Calculated properties

DFT-PBEsol gives titanium dioxide-II a longest O–neighbour distance in the first coordination sphere of 2.084 Å.
DFT (r2SCAN) predicts that Pb3TiZr2O9 (Cmmm) (at 6 GPa) has a longest O–neighbour distance in the first coordination sphere of 2.149 Å and a relative volume change of -3.360 %.